First-principles data

## Bi2AsP5S12 in Pm
r²SCAN+D3(BJ) results
remark: doubtful: the cell and its end members may not have kept one structure
alloy formation enthalpy from the P21/m parent compounds BiAs3S6 and BiP3S6: 0.811 meV atom⁻¹